Simulation summary

hydroxylated h-La2O3(0001) with 10.0 OH nm⁻², F atom (bonded to 3 La of the surface) of reacted ClF3 (split into ClF2 (on La) and F (on La)), 0.83 nm⁻² coverage; r2SCAN+rVV10 (remark: one of several forms of this termination; the surface is metastable, as it has a lower form; other products may be lower); shortest bond length F-La (to the surface): 2.42 Å; longest bond length F-La (to the surface): 2.63 Å; height above the adsorbate-free surface's top heavy atom: -0.8 Å